Simulation summary

Task: estimate the r2SCAN+SOC result for Ba2ZnIn [Fm-3m].
Answer: ΔHf -0.3 eV/atom

Q: What does DFT (PBEsol) give for trigonal NbVInC [P-3m1, #164]?
A: The ΔHf is -0.5 eV/atom.

Q: What does vdW-DF-C09 give for monoclinic Ba3SrMg2Si4O14 [Cm, #8] (remark: doubtful: it includes the strain energy of another functional's geometry)?
A: The ΔHf is -3.2 eV/atom.

Q: What does PET-OMat-S (machine-learned potential) give for Ga4BP5 [R3m]?
A: The ΔHf is -0.3 eV/atom.

Task: estimate the SevenNet-0 (machine-learned potential) result for hexagonal V2CrB6 [P6/mmm, #191].
Answer: ΔHf -0.6 eV/atom

Task: estimate the HSE06 hybrid DFT result for Sn3SiSe5O3 [C2] (remark: doubtful: it includes the strain energy of another functional's geometry).
Answer: ΔHf -0.4 eV/atom

Q: What does DFT (PBEsol) give for monoclinic MgZn3W4O16 [C2, #5]?
A: The ΔHf is -2.1 eV/atom.

Q: What does r2SCAN meta-GGA give for Mn2Al2SiGe [Imma] (remark: doubtful: it includes the strain energy of another functional's geometry)?
A: The ΔHf is -0.2 eV/atom.

Task: estimate the TPSS result for La4Zr3TiSi4 [I-42m] (remark: doubtful: it includes the strain energy of another functional's geometry).
Answer: ΔHf -0.6 eV/atom

Q: What does r2SCAN meta-GGA give for tetragonal ordered MgSe0.5Te0.5 [P4/mmm, #123]?
A: The ΔHf is -1.2 eV/atom.

Q: What does rMS-RPBEl give for beta-B3Si?
A: The ΔHf is 0.0 eV/atom.

Q: What does HSE06 hybrid DFT give for In4Bi [C2/m] (remark: doubtful: it includes the strain energy of another functional's geometry)?
A: The ΔHf is 0.0 eV/atom.

Task: estimate the TM result for monoclinic Sr2PbB3P3O15 [C2, #5] (remark: doubtful: it includes the strain energy of another functional's geometry).
Answer: ΔHf -2.6 eV/atom

Task: estimate the SG4 result for orthorhombic Ba2GaSe [Cmcm, #63] (remark: doubtful: it includes the strain energy of another functional's geometry).
Answer: ΔHf -1.1 eV/atom

Task: estimate the DFT (PBEsol) result for monoclinic Sr6Co2C6P5N [Pm, #6].
Answer: ΔHf -0.3 eV/atom

Q: What does SevenNet-0 (machine-learned potential) give for monoclinic CaMgNbN3 [C2, #5]?
A: The ΔHf is -1.0 eV/atom.